Computed values

SOGGA predicts that a neutral Y-on-Ca antisite (next to 3 Ca, 12 Ni and 1 Y) in Ni8YCa3 (space group No. 8) (36-atom cell) has a density of electronic states g(E) within roughly 0.4 eV on either side of the Fermi level of 0.860 states/eV per atom.